(100)-oriented Au₃InSb₂ surface (space group I4/mmm, #139), 7.9 Å film by r2SCAN meta-GGA -> surface energy 0.69 J/m²
NaICl2 (space group P63/mmc), (10-10) surface, 15.2 Å film by HSEsol (remark: doubtful: it includes the strain energy of another functional's geometry) -> surface energy 0.08 J/m²
(010)-oriented KLiBr₂ surface (space group Cmcm, #63), 7.2 Å film by r2SCAN meta-GGA -> surface energy 0.25 J/m²
(100)-oriented InGaAl₂P₄ surface (space group I4̄2m, #121), 13.9 Å film by DFT (PBEsol) -> surface energy 1.16 J/m²
CsRbZn2P2 (space group P-3m1), (11-20) surface, 4.1 Å film by DFT-LDA (remark: doubtful: it includes the strain energy of another functional's geometry) -> surface energy 0.47 J/m²
(010)-oriented In₄AlP₂As₃ surface (space group Cm, #8), 6.3 Å film by DFT-LDA (remark: doubtful: it includes the strain energy of another functional's geometry) -> surface energy 0.78 J/m²
(010)-oriented SnGeTe₃ surface (space group Ima2, #46), 18.9 Å film by MACE-MPA-0 (machine-learned potential) -> surface energy 0.10 J/m²
Ru2Rh3Pt4 (space group C2/m), (100) surface, 5.5 Å film by HSEsol (remark: doubtful: it includes the strain energy of another functional's geometry) -> surface energy 3.20 J/m²
Ir5InGa4 (space group P4/mmm), (101) surface, 11.8 Å film by DFT (PBEsol) -> surface energy 2.23 J/m²
Y3GeTe2 (space group P-3m1), (11-20) surface, 8.5 Å film by SCAN+rVV10 (remark: doubtful: it includes the strain energy of another functional's geometry) -> surface energy 1.18 J/m²
(010)-oriented Ag₂HgSiS₃Se surface (space group Cm, #8), 11.8 Å film by DFT (PBEsol) -> surface energy 0.34 J/m²
MgLaPt4Al2 (space group R-3m), (11-20) surface, 4.3 Å film by HSE06 hybrid DFT (remark: doubtful: it includes the strain energy of another functional's geometry) -> surface energy 1.34 J/m²